First-principles data

| crystal | system | method | remark | In 1s BE shift (initial state only) vs. mean In BE of the defect-free film [eV] | initial-state In 1s core-level binding energy shift relative to the same atom in the defect-free structure [eV] |
|---|---|---|---|---|---|
| amorphous indium zinc oxide with an atomic In:Zn ratio of 2:1 | In atom (bonded to 5 O; 3.75 Å from the defect) at interstitial H (charge -1; as H on metal; nearest metals In at 1.9 Å, In at 2.1 Å, In at 3.6 Å, In at 3.7 Å and In at 3.8 Å) | DFT (r2SCAN) | not checked against measurements; a learned potential made the glass; usually not the lowest form at this charge; without the cell's charged background, about 0.2 eV higher per unit of positive charge; with the core hole its sign may differ | -0.31 | 0.06 |